Formula & Symmetry & System & Functional & Remark & Result & measured \\
\hline
weberite-type AlNiNa2F7 & - & sheared by +3.6% between the [100] and [001] axes & r²SCAN & - & largest atomic spin magnetic moment 1.723 μ_B & unstrained AlNiNa2F7 (phase not stated): ordered moment 1.1 μB (for Ni, 4.2 K, neutron diffraction) \\
In2GeGa2Te5 & R3m, rhombohedral & (0001)-plane biaxial strain: -1.5% & LDA & - & density of states within about 0.2 eV of the Fermi energy 0.418 states/eV per atom & - \\
Al2Mg3N4 & C2/c, monoclinic & +2.4% [100] uniaxial strain, lateral dimensions fixed & revTPSS & - & electron effective mass m* 0.26 m0 & - \\
MnCdSe2 & R3m, rhombohedral & - & GGA-PBE & - & cell volume per atom 27.6 Å3/atom & - \\
MoTiSe4 & P-6m2, hexagonal & +1% axial strain in the [0001] direction & PBE+D3(BJ) & - & cell volume per atom 20.4 Å3/atom & - \\
GaBNP & P3m1, trigonal & - & HSE06@PBE & - & computed minimum direct band gap 1.366 eV & - \\
TlMnNi2 & Fm-3m, cubic & - & PET-OMat-S (machine-learned potential) & without LO-TO splitting & highest-frequency Γ mode without LO–TO splitting 198 1/cm & - \\
MgSiO3 & R32, rhombohedral & -1.2% axial strain in the [1-100] direction & GGA-PBE & doubtful & hole conductivity effective mass (directional harmonic mean) 2.551 m0 & - \\